BEEF-vdW predicts that the (010) surface of CaLa2HfO6 (P21/c) (9.0 Å film) has an electron affinity of 2.70 eV.
r²SCAN+rVV10 predicts that a (110) slab of cubic Rb2KCoH6 (Fm-3m, no. 225) (8.8 Å thin film) has an electron affinity of 1.55 eV.
vdW-DF-C09 gives a (101) slab of scheelite strontium tungstate (I41/a, no. 88) (4.9 Å thin film) an electron affinity of 1.55 eV.
HSE06 gives the (001) surface of K2CdGeSe4 (I-42m) (13.6 Å film) an electron affinity of 5.19 eV.
HSE06+D3 gives a sheet of trigonal SiBiTe3 (P-31m, no. 162) (1-layer-thick film) an electron affinity of 3.73 eV.
SG4 gives a sheet of PtTeSe4 an electron affinity of 4.37 eV.
rMS-RPBEl predicts that the (001) surface of SiGe (Pnnm) (7.9 Å film, hydrogen-capped) has an electron affinity of 3.14 eV.
HISS gives the (101) surface of AuGaSe2 (I-42m) (10.3 Å film) an electron affinity of 3.91 eV.